## dimer-reconstructed Si(100)-(2×1) surface with each dimer atom capped by one H, etch step H2O2(g) → H2O (near the surface, with no covalent bond to it) + O (on its neighbour Si and the site's own Si), with the surface's Si-Si (the named bond) parted (the first reaction of H2O2 near the Si-Si back bond of (*Si)SiF3; once the site has reacted with 2 HF), 1.18 nm² cell
transition-state theory on HSE06-D3(BJ)//r2SCAN+rVV10 results
remark: r2SCAN+rVV10 missed its lab check on barriers; another bond may react more easily
log10 of the rate in s⁻¹ at which a free site reacts over the barrier with the gas at 1 Torr, 25 °C: -9.5
log10 of the rate in s⁻¹ at which a free site reacts over the barrier with the gas at 1 Torr, 250 °C: -4.8
log10 of the rate in s⁻¹ at which a free site reacts over the barrier with the gas at 1 Torr, 600 °C: -2.0
log10 of the rate constant (s⁻¹) from the adsorbed state at 25 °C: -3.5
log10 of the rate constant (s⁻¹) from the adsorbed state at 250 °C: 3.0
log10 of the rate constant (s⁻¹) from the adsorbed state at 600 °C: 6.4